Simulation summary

formula & symmetry & functional & average nearest-neighbor distance at the 4-coordinate P site [Å] \\
\hline
Al$_2$GaN$_2$P & P2$_1$ & r2SCAN meta-GGA & 2.332 \\
Ga2PSb & Cm & r2SCAN meta-GGA & 2.402 \\
Mg$_2$AsP$_3$ & C2 & HSE06 hybrid DFT & 2.417 \\